Computed values

formula  symmetry  system  functional  remark  result
WC  P-6m2  Pd on C's site, rich limits set by the pure elements or spontaneous vacancies, ignoring other compounds  RPBE on r2SCAN geometries  not checked against measurements  heat of solution of bulk palladium at the W-rich limit 7.36 eV; heat of solution of bulk palladium at the C-rich limit 7.77 eV
Ru2Al3  I4/mmm  Sb substitutional on Ru, chemical potentials bounded by the elemental phases or spontaneous vacancy formation, competing compounds not considered  RPBE on r2SCAN geometries  not checked against measurements  heat of solution of bulk antimony at the Ru-rich limit 3.16 eV; heat of solution of bulk antimony at the Al-rich limit 1.47 eV
Ni_i in amorphous SnO2  -  q = +2 e, Fermi level in mid-gap, arithmetic mean over the global-minimum sites of the cells  r2SCAN+rVV10 on r2SCAN geometries  not checked against measurements; a learned potential made the glass; charge or spin leaves the guest in some cells  solution energy relative to bulk Ni -3.18 eV; solution energy relative to a free nickel atom -8.03 eV
P_i in amorphous Ta4N5  -  geometry-optimized from the largest cavities, site average  DFT-r2SCAN  not checked against measurements; a learned potential made the glass; an estimate, as the glass settled further at some sites  solution energy relative to bulk P -0.12 eV
trimolybdenum silicide (Mo3Si)  Pm-3n  Os substitutional on Si  DFT-r2SCAN  not checked against measurements  dissolution energy of Os with elemental bulk Os and Si as reference states 1.87 eV
titanium disilicide (TiSi2)  Fddd  Sc substitutional on Ti  optB86b-vdW on r2SCAN geometries  not checked against measurements  dissolution energy of Sc with elemental bulk Sc and Ti as reference states 0.71 eV
Ta2AlC  P6_3/mmc  N bound to the Ta vacancy, N coordinated by 3 Al and 1 Ta, vacancy formation energy included, N from NH3 releasing H2, removed Ta referenced to elemental Ta  RPBE on rescaled r2SCAN geometries  not checked against measurements; a site further from the vacancy may bind it more  heat of solution without zero-point correction 3.54 eV; solution energy with zero-point vibrational energy (ZPVE) evaluated at the r2SCAN level 3.15 eV
Ni2Al3  P-3m1  Mn substitutional on Ni  RPBE on r2SCAN geometries  not checked against measurements  dissolution energy of Mn with elemental bulk Mn and Ni as reference states 1.65 eV
titanium diboride (TiB2)  P6/mmm  In substitutional on Ti  optB86b-vdW on r2SCAN geometries  not checked against measurements; may not be converged with the cell's size  dissolution energy of In with elemental bulk In and Ti as reference states 6.90 eV
Ta2C  P-3m1  interstitial Nb  DFT-r2SCAN  not checked against measurements; a lower, disordered structure isn't counted  solution energy of Nb relative to bulk Nb 8.56 eV
single Ir impurity in organosilicate low-k glass (SiCOH) with one methyl group for each three Si  -  q = +2 e, Fermi level in mid-gap, arithmetic mean over the global-minimum sites of the cells  r2SCAN+rVV10 on r2SCAN geometries  not checked against measurements; the glass is a bond-switching model  solution energy relative to bulk Ir 7.94 eV; solution energy relative to a free iridium atom 0.36 eV
tungsten mononitride (WN)  Pm-3m  In in an interstitial position  RPBE on r2SCAN geometries  not checked against measurements; it pushes an atom of W off its site  solution energy of In relative to bulk In 4.62 eV
an extra Sb atom in amorphous Ti42Si8N50  -  relaxed from the largest voids, mean over sites  DFT-r2SCAN  not checked against measurements; a learned potential made the glass; the glass settled further at some sites  solution energy relative to bulk Sb 0.44 eV
divanadium nitride (V2N)  P-31m  Ti in an interstitial position  optB86b-vdW on r2SCAN geometries  not checked against measurements; it pushes an atom of V off its site  solution energy of Ti relative to bulk Ti 4.44 eV
trinickel silicide (Ni3Si)  Pm-3m  Na substitutional on Ni, chemical potentials bounded by the elemental phases or spontaneous vacancy formation, competing compounds not considered  PBEsol on r2SCAN geometries  not checked against measurements  heat of solution of bulk sodium at the Ni-rich limit 3.20 eV; heat of solution of bulk sodium at the Si-rich limit 2.50 eV
IrAl  Pm-3m  Br bound to the Al vacancy, Br coordinated by 8 Ir and 6 Al, vacancy formation energy included, Br from HBr releasing H2, removed Al referenced to elemental Al  r2SCAN+rVV10 on rescaled r2SCAN geometries  not checked against measurements; the real crystal is probably full of vacancies, unlike this ideal one  heat of solution without zero-point correction 7.47 eV; solution energy with zero-point vibrational energy (ZPVE) evaluated at the r2SCAN level 7.48 eV